First-principles data

At the DFT-LDA level, Cu3 Rh6 Si2 Sn1 in Immm shows a density of states N(E) averaged over approximately EF ± 0.4 eV of 0.478 states/eV per atom.
According to rVV10, In6 S2 Se2 Te5 in C2/m (at the lattice parameters of Sb6S2Se2Te5) has a density of states N(E) averaged over approximately EF ± 0.4 eV of 0.321 states/eV per atom.
At the HSE06 hybrid DFT level, LaCoPtAs2 in I-4m2 shows a density of states N(E) averaged over approximately EF ± 0.4 eV of 0.320 states/eV per atom, a spin polarization near the Fermi level of -1.42 % and a largest on-site spin moment of 1.909 μ_B.
At the BEEF-vdW level, Ga1 In6 Sb7 in R3m shows a density of states N(E) averaged over approximately EF ± 0.4 eV of 0.074 states/eV per atom.